Simulation summary

- solid C3H9B3Cl3N3 (SMILES CN1B(Cl)N(C)B(Cl)N(C)B1Cl), molecular crystal, SG P-1, 4 f.u./primitive cell: rev-vdW-DF2 (remark: this method missed its lab check on differences between like compounds) vibrational zero-point energy of the vapour relative to the solid -2.5 kJ mol⁻¹
- amorphous InGaZnO4 (cooled at 270 K/ps), In atom (bonded to 6 O; 3.34 Å from the defect) at an O vacancy (charge 0; the missing O was bonded to 1 In and 2 Ga; nearest metals Ga at 1.4 Å, Ga at 1.5 Å, In at 2.3 Å, In at 3.3 Å and In at 3.7 Å): HSE06 on r2SCAN geometries (remark: such values missed their lab check, which had only other elements; a learned potential made the glass; includes a lasting rearrangement of the glass) ¹¹⁵In quadrupole coupling C_Q (eQV_zz/h) 222 MHz
- Si₃₂C₁₆O₄₈H₃₂ supercell representing OSG (SiCOH) with one CH₂ bridge per three oxygen bridges, one H2O molecule, diffusion bottleneck of a single cell, in an Si9C1O8 ring, centered 2.16 Å from the closest atom of the guest-free glass, closest contact d(H–O) = 1.68 Å: transition-state theory on r2SCAN+rVV10 (remark: not checked against measurements; the glass is a bond-switching model; uncertain by an order of magnitude or more; a real film may be far more permeable) base-10 logarithm of the gas permeability of that cell in mol/(m·s·Pa) at 200 °C in the dilute limit -20.0, base-10 logarithm of the gas permeability of that cell in mol/(m·s·Pa) at 400 °C in the dilute limit -18.7
- gaseous SiMe(OH)2, name: dihydroxo(methyl)silicon: ωB97X-D3(BJ) ZPE 1.766 eV